Computed values

1. loss of a neutral In atom on electron ionization of gaseous In(NCO) to leave NCO⁺ and 2 free electrons: PBE0-D3(BJ)//ωB97X-D3(BJ) (remark: not checked against measurements) thermochemical threshold energy at 0 K 15.85 eV
2. gas-phase dissociative electron attachment e⁻ + Si(OH)2(OMe)2 → Si(OH)(OMe)2⁻ + OH: CCSD(T)//ωB97X-D3(BJ) (remark: not checked against measurements) thermochemical threshold energy at 0 K 4.51 eV
3. the gas-phase dissociative ionization e⁻ + AsHMe2 → AsHMe⁺ + CH3 + 2 e⁻: ωB97M-V//ωB97X-D3(BJ) (remark: not checked against measurements) thermochemical threshold energy at 0 K 11.13 eV
4. the gas-phase dissociative electron attachment e⁻ + InMe(CF3) → In(CF3)⁻ + CH3: r²SCAN-D4//ωB97X-D3(BJ) (remark: not checked against measurements) thermochemical threshold energy at 0 K 0.05 eV